| Crystal | Space group | System | Functional | Remark | Result |
|---|---|---|---|---|---|
| CuTi3Zn2 | No. 123 | - | GGA-PBEsol | without LO-TO splitting | top optical phonon 243 cm⁻¹ |
| B2 AlPd | No. 221 | Bi dopant on an Al site, 1 out of 16 | HSE06 hybrid DFT | - | density of states within about 0.4 eV of the Fermi level 0.275 states/eV per atom |
| Ca2MnO4 | - | (010) film, about 14 Å thick (on the ordered crystal's own axes) | TASK | - | largest spin moment on one atom 3.191 μB |
| Ag3As8Ba4Cu4Li | No. 121 | - | GGA-PBEsol | - | transverse speed of sound in a polycrystal 2.324 km/s; elastic Debye temperature 281.7 K |
| NiRh(100) | No. 141 | 5.4 Å slab | HSEsol | doubtful: it includes the strain energy of another functional's geometry | surface energy 1.66 J/m² |
| W4Mo4SeSTe14 | P1 | - | rev-vdW-DF2 | - | mean electron mass 0.58 electron masses |
| CuGa4Pt3Y2 | No. 115 | - | r2SCAN meta-GGA | - | density of states within about 0.4 eV of the Fermi level 0.496 states/eV per atom |
| SrPtWO6 | P312 | neutral He interstitial, 27-atom cell, from the pure elements | optB86b-vdW | doubtful: it includes the strain energy of another functional's geometry | defect formation energy 0.47 eV |
| GeNiPd | No. 129 | - | GGA-PBEsol | - | density of states within about 0.4 eV of the Fermi level 0.221 states/eV per atom |
| Mg2Cd3STe4 | Imm2 | (100) surface, 6.7 Å film | r2SCAN meta-GGA | - | surface energy 0.34 J/m² |
| Pd4Sc5Si6 | No. 71 | Ag dopant on a Pd site, doped with 8.33% silver | r2SCAN meta-GGA | - | density of states within about 0.4 eV of the Fermi level 0.295 states/eV per atom |
| Be3CuS4 | No. 215 | - | RPA@r2SCAN | - | energy of mixing from BeS and CuS in the F-43m structure 95.40 meV/atom |